{"formula": "Sr3PtAu2", "sg": "Cmmm", "xc": "DFT-r2SCAN", "first-neighbor distance r(Sr–Pt) [angstrom]": 3.19, "first-neighbor distance r(Sr–Au) [angstrom]": 3.23}
{"formula": "CaSnI", "sg": "R-3m", "xc": "r2SCAN+rVV10", "NN Sn–Sn separation [angstrom]": 2.88, "first-neighbor distance r(Ca–I) [angstrom]": 3.12}
{"formula": "CaLa2YCo", "sg": "P4/mmm", "xc": "DFT-r2SCAN", "first-neighbor distance r(La–Co) [angstrom]": 2.69, "first-neighbor distance r(Y–Co) [angstrom]": 2.85, "first-neighbor distance r(Ca–Y) [angstrom]": 3.81}
{"formula": "Nb6MnIn", "sg": "Pm-3", "xc": "DFT-r2SCAN", "NN Nb–Nb separation [angstrom]": 2.53, "first-neighbor distance r(Nb–Mn) [angstrom]": 2.91, "first-neighbor distance r(Nb–In) [angstrom]": 2.95}
{"formula": "NaLiTiS3", "sg": "P21/m", "xc": "DFT-r2SCAN", "first-neighbor distance r(Ti–S) [angstrom]": 2.24, "first-neighbor distance r(Li–S) [angstrom]": 2.48, "first-neighbor distance r(Na–S) [angstrom]": 2.75}
{"formula": "Y2NiPdAl4", "sg": "Amm2", "xc": "DFT-r2SCAN", "first-neighbor distance r(Ni–Al) [angstrom]": 2.44, "first-neighbor distance r(Pd–Al) [angstrom]": 2.54, "first-neighbor distance r(Y–Ni) [angstrom]": 2.84, "first-neighbor distance r(Y–Pd) [angstrom]": 2.87}
{"formula": "Rb3Mn2GeBr9", "sg": "P-3m1", "xc": "r2SCAN+U+rVV10", "first-neighbor distance r(Mn–Br) [angstrom]": 2.66, "first-neighbor distance r(Ge–Br) [angstrom]": 2.74, "first-neighbor distance r(Rb–Br) [angstrom]": 3.79}
{"formula": "NbVW14", "sg": "Cmmm", "xc": "DFT-r2SCAN", "NN W–W separation [angstrom]": 2.73, "first-neighbor distance r(Nb–W) [angstrom]": 2.74, "first-neighbor distance r(V–W) [angstrom]": 2.74}
{"formula": "La6InSb", "sg": "P4/mmm", "xc": "DFT-r2SCAN", "NN La–La separation [angstrom]": 3.54, "first-neighbor distance r(La–Sb) [angstrom]": 3.54, "first-neighbor distance r(La–In) [angstrom]": 3.57}
{"formula": "BaCa2Pt9", "sg": "R-3m", "xc": "DFT-r2SCAN", "NN Pt–Pt separation [angstrom]": 2.67, "first-neighbor distance r(Ca–Pt) [angstrom]": 3.12, "first-neighbor distance r(Ba–Pt) [angstrom]": 3.16}
{"formula": "Np2ClF5", "sg": "Immm", "xc": "DFT-r2SCAN", "first-neighbor distance r(Np–F) [angstrom]": 2.25, "first-neighbor distance r(Np–Cl) [angstrom]": 3.13}
{"formula": "Li3Ca2NbO6", "sg": "C2/m", "xc": "DFT-r2SCAN", "first-neighbor distance r(Nb–O) [angstrom]": 2.00, "first-neighbor distance r(Li–O) [angstrom]": 2.02, "first-neighbor distance r(Ca–O) [angstrom]": 2.31}
{"formula": "La3Cu2Zn4", "sg": "C2/m", "xc": "DFT-r2SCAN", "first-neighbor distance r(Cu–Zn) [angstrom]": 2.45, "first-neighbor distance r(La–Cu) [angstrom]": 2.91, "first-neighbor distance r(La–Zn) [angstrom]": 3.02}
{"formula": "CaMnBr4", "sg": "C2/m", "xc": "r2SCAN+U+rVV10", "first-neighbor distance r(Mn–Br) [angstrom]": 2.70, "first-neighbor distance r(Ca–Br) [angstrom]": 2.86}
{"formula": "Sc5HfZn4", "sg": "P4/mmm", "xc": "DFT-r2SCAN", "first-neighbor distance r(Sc–Zn) [angstrom]": 2.87, "first-neighbor distance r(Sc–Hf) [angstrom]": 3.19}
{"formula": "C21H17AsO", "sg": "P21", "xc": "r2SCAN+rVV10", "first-neighbor distance r(C–H) [angstrom]": 1.08, "NN C–C separation [angstrom]": 1.35, "first-neighbor distance r(C–O) [angstrom]": 1.35, "first-neighbor distance r(C–As) [angstrom]": 1.94}
{"formula": "MnFe4", "sg": "Fmmm", "xc": "DFT-r2SCAN", "NN Fe–Fe separation [angstrom]": 2.47, "NN Mn–Mn separation [angstrom]": 2.51}
{"formula": "C21H15FO2S", "sg": "P21", "xc": "r2SCAN+rVV10", "first-neighbor distance r(C–H) [angstrom]": 1.08, "first-neighbor distance r(C–F) [angstrom]": 1.35, "NN C–C separation [angstrom]": 1.37, "first-neighbor distance r(C–O) [angstrom]": 1.37, "first-neighbor distance r(O–S) [angstrom]": 1.50}
{"formula": "CsYFeCl6", "sg": "C2", "xc": "r2SCAN+U+rVV10", "first-neighbor distance r(Fe–Cl) [angstrom]": 2.49, "first-neighbor distance r(Y–Cl) [angstrom]": 2.62, "first-neighbor distance r(Cs–Cl) [angstrom]": 3.43}
{"formula": "C7H8N2O2", "sg": "P-1", "xc": "r2SCAN+rVV10", "first-neighbor distance r(H–N) [angstrom]": 1.04, "first-neighbor distance r(C–H) [angstrom]": 1.08, "first-neighbor distance r(C–O) [angstrom]": 1.24, "first-neighbor distance r(C–N) [angstrom]": 1.29}
{"formula": "Fr2PCl5", "sg": "I4mm", "xc": "r2SCAN+rVV10", "first-neighbor distance r(P–Cl) [angstrom]": 2.09, "first-neighbor distance r(Fr–Cl) [angstrom]": 3.59}
{"formula": "RbRhNp2S4", "sg": "Cmcm", "xc": "DFT-r2SCAN", "first-neighbor distance r(Rh–S) [angstrom]": 2.33, "first-neighbor distance r(Np–S) [angstrom]": 2.73, "first-neighbor distance r(Rb–S) [angstrom]": 3.21}
{"formula": "PrNi9Si2", "sg": "I41/amd", "xc": "DFT-r2SCAN", "first-neighbor distance r(Ni–Si) [angstrom]": 2.32, "first-neighbor distance r(Pr–Ni) [angstrom]": 3.03}
{"formula": "Ag5Zn4Al", "sg": "P4/mmm", "xc": "DFT-r2SCAN", "first-neighbor distance r(Ag–Zn) [angstrom]": 2.71, "first-neighbor distance r(Ag–Al) [angstrom]": 2.74}